Computed values

With RPBE, we obtain for Ru adatom on Ru(0001) at a B step with a triangular microfacet and Co at every third edge site (remark: the same calculation in r2SCAN+rVV10 missed its lab check on metal adatoms; functionals disagree on its spin; the added element's arrangement is assumed) an adatom binding energy at the foot of the step, relative to the free atom (negative if bound) of -5.158 eV.
Calculations on the complex formed by oxygen-site nitrogen and zinc-site lithium in InGaZnO4 [#10] (Ga and Zn ordered in rows, charge +3, spin 1/2, on the O site with 2 Ga and 2 Zn at a mean 1.99 Å, about C1 symmetry, nucleus: O with 1 N at 1.32 Å and 2 In at 2.22 to 2.46 Å, 1.32 Å from the atom with the most spin) with HSE06 hybrid DFT yield a ¹⁷O principal hyperfine coupling constant (smallest in magnitude) of 11.9 MHz, a ¹⁷O A-tensor eigenvalue of intermediate magnitude of 14.5 MHz, a ¹⁷O A-tensor eigenvalue of largest magnitude of -92.7 MHz and a core correction A_1c to the ¹⁷O Fermi-contact hyperfine coupling of 27.6 MHz.
Calculations on Mo(CO)6 adsorbed on a full inhibitor layer of butylphosphonic acid (bound by BuPO3H2 → PC4H10O3* + ½ H2; 5.4 per nm²), less one molecule per cell, on bare (110) face of tungsten (at a gas pressure of 10 Pa, in a 1.48 nm² simulation cell) with transition-state theory on r²SCAN+rVV10 (remark: not checked against measurements; the reference layer relaxed to a lower form; with estimated vibrations) yield a log10(equilibrium coverage) of the molecularly adsorbed species at 250 °C, as a fraction of sites and with reactions neglected of -8.2.
Calculations on a free pair of neutral cobalt and tin atoms (lowest-energy state found, classical scattering from the repulsive branch, Co incident on Sn at rest, as a function of laboratory energy) with scalar-relativistic r²SCAN (remark: not checked against measurements) yield a S_n at 150 eV of 289 eV Å², a S_n at 449 eV of 547 eV Å², a S_n at 1496 eV of 977 eV Å² and a S_n at 4489 eV of 1570 eV Å².
Calculations on an O atom (bonded to 3 In and 1 Ga; 3.04 Å from the defect) at interstitial H (charge -1; as a hydroxyl; nearest metals Zn at 2.5 Å, In at 2.8 Å, In at 2.8 Å, Ga at 3.0 Å and Ga at 3.1 Å) in amorphous mixed oxide of indium, gallium and zinc in the atomic proportions 4:1:1 with r2SCAN meta-GGA (remark: not checked against measurements; a learned potential made the glass; it may ionize in a larger cell; metals trap two of the electrons, and in HSE06 such forms are almost never as stable as charge +1; without the cell's charged background, about 0.2 eV higher per unit of positive charge; with the core hole its sign may differ) yield an O 1s binding energy shift without final-state effects, relative to the O average in the defect-free film of 0.24 eV and an initial-state ΔBE(O 1s) vs. the same atom without the defect of 0.03 eV.
With r²SCAN+rVV10 with PBEsol's Born charges and ε∞, we obtain for a (100) superlattice of rutile TiO2 and ZrO2 (1 and 1 cation planes in turn, stress-free, space group Cmc21, the ideal rutile cell's axes, single domain at 0 K and fixed strain) (remark: this method missed its lab check; the cell is polar, so this may be a frozen ferroelectric's response; undoped rutile TiO2 comes out much too soft) an orientationally averaged static dielectric constant of 43.0, an out-of-plane static relative permittivity of 42.2, a zero-frequency relative permittivity along a of 42.2, a static dielectric constant along b of 42.2 and a static permittivity ε_c of 44.6.
With r2SCAN meta-GGA, we obtain for an O atom (neighbours Ga at 1.87 Å (which has 4 O), Ga at 1.90 Å (4 O), In at 2.23 Å (5 O), In at 2.62 Å (5 O); 2.4 Å from the defect) at an O vacancy holding one H (charge +1; as H on metal; the missing O was bonded to 3 In; nearest metals In at 2.0 Å, In at 2.2 Å, In at 2.2 Å, Ga at 3.0 Å and Zn at 3.1 Å) in amorphous mixed oxide of indium, gallium and zinc in the atomic proportions 4:2:3 (remark: such values missed their lab check; a learned potential made the glass) a C_Q(¹⁷O) of 3.12 MHz and an electric-field-gradient (EFG) asymmetry η of 0.68.
Calculations on magnesium- and hafnium-codoped wurtzite GaN, with 16.7% and 16.7% of cation sites occupied, respectively (no applied stress, one quasirandom Ga32Mg8Hf8N48 supercell, lowest-energy route found for polarity inversion of 48 f.u., path unconstrained) with DFT (PBEsol) (remark: not checked against measurements) yield a ferroelectric switching barrier of 82.4 meV per formula unit.